Computed values

Task: estimate the RPBE-D3//r2SCAN+rVV10 result for MoO2Cl2 adsorbed on hydroxylated wurtzite ZnO(0001), with 5.6 bridging OH per nm² (coverage 0.92 per nm², intact) (remark: not checked against measurements; partly dissociated, with a bond stretched by over 18%; the slab has an unscreened polarization field; a bond of the surface opens).
Answer: E_ad (negative values indicate attraction to the surface) -3.52 eV

Task: estimate the r2SCAN ΔSCF on r2SCAN+rVV10 geometries result for a C atom (in C9H9O3Ru; bonded to O and Ru) of the adsorbed product of the step Ru(dmbd)(CO)3 → C9H9O3Ru* + H* (Ru(dmbd)(CO)3 dissociates at a C-H bond of one of the diene's methyls; dmbd = 2,3-dimethylbutadiene) on clean (111) surface of platinum (coverage = 0.94/nm2) (remark: its lab check passed, but had no case like this; the program warned about the relaxation's electronic state; the product may have lower forms).
Answer: carbon 1s electron binding energy below the Fermi level after calibration against a single experimental peak 286.38 eV